DFT results

Calculations on Fe incorporated on the Co sublattice in Y$_5$Co$_2$Pt (Fmmm) (1 in 8) with BLYP yield a density of states within about 0.4 eV of the Fermi level of 0.926 states/eV per atom.